Y3AsTe3 [P21/m] by r²SCAN+rVV10 => volume 31 Å³ per atom